Computed values

| formula | space group | system | theory | remark | result |
|---|---|---|---|---|---|
| In2Si4O11 | P-1, #2 | - | rVV10 | - | softest optical mode frequency at q = 0 (negative if unstable) -219.5 cm-1 |
| Au10VTa | Imm2, #44 | - | PBEsol | not the ground state | computed E_gap 0.00 eV |
| RbPdO6Br | P312 | on the lattice of CsPdO6Br | r²SCAN+D3(BJ)-ATM | - | static ε_r 9.2 |
| BeCuGaTe3 | Cm | - | SevenNet-0+D3(BJ) (machine-learned potential) | - | average volume per atom 25.0 A^3/atom |
| LaLi2CsI6 | R3, #146 | - | r2SCAN | - | E_f -1.73 eV atom⁻¹ |
| RhNiCu2 | Fm-3m | on the lattice of RhNiZn2 | HSE12 | - | total magnetic moment per atom 0.43 μ_B/atom |
| MnScNaCl6 | P312, #149 | - | MACE-MPA-0 (machine-learned potential) | doubtful: it relaxed to a cell whose proportions differ from the given one's by over 8%; without LO-TO splitting | top zone-centre optical mode 254 cm-1 |
| KCsAsH | P3m1, #156 | - | r2SCAN | - | softest optical mode frequency at q = 0 (negative if unstable) 47.45 cm-1 |